* MoTe2(0001) [P63/mmc] with a BP(111)B [F-43m] overlayer, coincidence cell 2: r²SCAN+rVV10 work of separation 0.592 J/m², shortest distance across 3.34 Å
* Cu(110) [Fm-3m] with a Nb3Te4(10-10) [P63/m] overlayer, coincidence cell 3: r²SCAN+rVV10 work of separation 1.77 J/m², shortest distance across 2.48 Å, contact potential -0.756 eV
* AgCoO2(0001) [P63/mmc] with a Ni2Si(001) [Pnma] overlayer: r²SCAN+rVV10 (remark: this method failed a lab check: work of separation) work of separation 2.62 J/m²
* Al(111) [Fm-3m] with a NbIr(101) [P4/mmm] overlayer: r²SCAN+rVV10 work of separation 4.38 J/m², shortest distance across 2.58 Å, contact potential 0.340 eV
* TiO2(101) [P42/mnm] with an YPt2(111) [Fd-3m] overlayer: r²SCAN+rVV10 (remark: this method failed a lab check: work of separation) work of separation 3.35 J/m²
* Si2N2O(110) [Cmc21] with a KHoS2(10-14) [R-3m] overlayer: r²SCAN+rVV10 work of separation 1.14 J/m², shortest distance across 2.18 Å, interface dipole -1.47 eV
* WSe2(0001) [P63/mmc] with a Ge4As2Te7(0001) [R-3m] overlayer: r²SCAN+rVV10 work of separation 0.276 J/m², shortest distance across 3.62 Å, interface dipole 0.0373 eV
* Al2O3(01-12) [R-3c] with a SmSI(0001) [R-3m] overlayer, coincidence cell 2: r²SCAN+rVV10 work of separation 0.257 J/m², shortest distance across 3.19 Å, interface dipole -0.126 eV